Computed values

## Nb5Se4(100) (I4/m)/BeTe(110) (F-43m)
r²SCAN+rVV10 results
minimum atom–atom distance between film and substrate: 2.33 Å
interfacial dipole energy: -0.0944 eV

## ScPt3(100) (Pm-3m)/Al2O3(0001) (R-3c), coincidence cell 2
r²SCAN+rVV10 results
minimum atom–atom distance between film and substrate: 2.18 Å
interfacial dipole energy: 0.807 eV

## Mo2N(001) (I41/amd)/MgO(100) (Fm-3m), coincidence cell 2
r²SCAN+rVV10 results
minimum atom–atom distance between film and substrate: 2.48 Å
interfacial dipole energy: 1.30 eV

## P-62m TaN(10-10) on P63/m Si3N4(10-10)
r²SCAN+rVV10 results
minimum atom–atom distance between film and substrate: 1.67 Å
interfacial dipole energy: -1.31 eV

## Sb(0001) (R-3m)/GaP(110) (F-43m)
r²SCAN+rVV10 results
minimum atom–atom distance between film and substrate: 2.85 Å
interfacial dipole energy: -0.355 eV

## NiSb(10-10) (P63/mmc)/SrO(100) (Fm-3m)
r²SCAN+rVV10 results
minimum atom–atom distance between film and substrate: 3.32 Å
interfacial dipole energy: 1.16 eV

## Ti(0001) (P63/mmc)/BaZnO2(0001) (P3121)
r²SCAN+rVV10 results
minimum atom–atom distance between film and substrate: 1.92 Å
interfacial dipole energy: 2.63 eV

## FeCo(110) (Pm-3m)/LaGaO3(001) (Pnma), coincidence cell 2
r²SCAN+rVV10 results
minimum atom–atom distance between film and substrate: 2.01 Å
interfacial dipole energy: 1.28 eV

## LaZn5(10-10) (P6/mmm)/ZnGeN2(120) (Pna21)
r²SCAN+rVV10 results
minimum atom–atom distance between film and substrate: 2.27 Å
interfacial dipole energy: -1.43 eV

## ThCl4(001) (I41/amd)/SiC(100) (F-43m)
r²SCAN+rVV10 results
minimum atom–atom distance between film and substrate: 2.05 Å

## TiIr3(110) (Pm-3m)/CaZrO3(100) (Pnma)
r²SCAN+rVV10 results
minimum atom–atom distance between film and substrate: 1.84 Å
interfacial dipole energy: 0.374 eV

## TiSi2(001) (Cmcm)/BAs(100) (F-43m), coincidence cell 2
r²SCAN+rVV10 results
minimum atom–atom distance between film and substrate: 1.98 Å
interfacial dipole energy: -0.530 eV

## Zr3AlN(001) (Cmcm)/AlN(10-10) (P63mc)
r²SCAN+rVV10 results
minimum atom–atom distance between film and substrate: 1.95 Å
interfacial dipole energy: 0.313 eV

## TiN(100) (Fm-3m)/AlN(10-10) (P63mc)
r²SCAN+rVV10 results
minimum atom–atom distance between film and substrate: 1.97 Å
interfacial dipole energy: -0.856 eV

## MgBr2(0001) (P-3m1)/Si(100) (Fd-3m), coincidence cell 4
r²SCAN+rVV10 results
minimum atom–atom distance between film and substrate: 3.62 Å
interfacial dipole energy: -0.410 eV

## GaN(11-20) (P63mc)/InPO4(011) (Cmcm)
r²SCAN+rVV10 results
minimum atom–atom distance between film and substrate: 1.94 Å

## Co(100) (Fm-3m)/ZnP2(001) (P43212)
r²SCAN+rVV10 results
minimum atom–atom distance between film and substrate: 2.23 Å
interfacial dipole energy: 0.310 eV

## Cr(110) (Im-3m)/MgAl2O4(110) (Fd-3m)
r²SCAN+rVV10 results
minimum atom–atom distance between film and substrate: 1.97 Å
interfacial dipole energy: 1.25 eV

## Au(100) (Fm-3m)/PbZrO3(001) (Pbam)
r²SCAN+rVV10 results
minimum atom–atom distance between film and substrate: 2.28 Å
interfacial dipole energy: 1.30 eV

## Au(111) (Fm-3m)/ZrO2(001) (P42/nmc)
r²SCAN+rVV10 results
minimum atom–atom distance between film and substrate: 2.41 Å
interfacial dipole energy: 0.560 eV

## Nb2GaC(0001) (P63/mmc)/GaN(0001)A (P63mc), coincidence cell 2
r²SCAN+rVV10 results
minimum atom–atom distance between film and substrate: 2.07 Å
interfacial dipole energy: -0.760 eV

## TaN(100) (Fm-3m)/YF3(010) (Pnma)
r²SCAN+rVV10 results
minimum atom–atom distance between film and substrate: 2.15 Å
interfacial dipole energy: 0.444 eV

## Ti(10-11) (P63/mmc)/ZnSiAs2(100) (I-42d)
r²SCAN+rVV10 results
minimum atom–atom distance between film and substrate: 2.44 Å
interfacial dipole energy: -0.437 eV

## SiO2(001) (P41212)/Lu2O3(100) (Ia-3)
r²SCAN+rVV10 results
minimum atom–atom distance between film and substrate: 1.57 Å

## W(110) (Im-3m)/BeSe(110) (F-43m)
r²SCAN+rVV10 results
minimum atom–atom distance between film and substrate: 2.38 Å
interfacial dipole energy: 0.900 eV

## Fm-3m K2O(111) on Fd-3m C(111)
r²SCAN+rVV10 results
minimum atom–atom distance between film and substrate: 2.86 Å

## Pt(111) (Fm-3m)/InSe(0001) (P-6m2)
r²SCAN+rVV10 results
minimum atom–atom distance between film and substrate: 2.54 Å
interfacial dipole energy: 1.08 eV

## P63/mmc Ti(10-11) on Pnma Sb2Se3(100)
r²SCAN+rVV10 results
minimum atom–atom distance between film and substrate: 2.45 Å
interfacial dipole energy: -0.391 eV

## Ag3Sn(001) (Pmmn)/ZrSiO4(110) (I41/amd)
r²SCAN+rVV10 results
minimum atom–atom distance between film and substrate: 2.29 Å
interfacial dipole energy: -0.178 eV

## Al(100) (Fm-3m)/ZnAl2O4(110) (Fd-3m), coincidence cell 4
r²SCAN+rVV10 results
minimum atom–atom distance between film and substrate: 1.84 Å
interfacial dipole energy: -0.181 eV

## Pmmn Cu3Sn(001) on Fm-3m MgO(100)
r²SCAN+rVV10 results
minimum atom–atom distance between film and substrate: 2.37 Å
interfacial dipole energy: 1.20 eV

## Cu(110) (Fm-3m)/AlSb(110) (F-43m)
r²SCAN+rVV10 results
minimum atom–atom distance between film and substrate: 2.47 Å
interfacial dipole energy: 0.157 eV